SnAlLiSiN₄ [No. 14] by HSE06 -> calculated band gap Eg 3.73 eV
VScTe₂ [No. 164] by r2SCAN+rVV10 -> density 6.07 g cm⁻³, energy above the convex hull of competing phases 80 meV per atom, crystal binding energy relative to isolated atoms 4.52 eV/atom, N(EF) 0.60 per eV per atom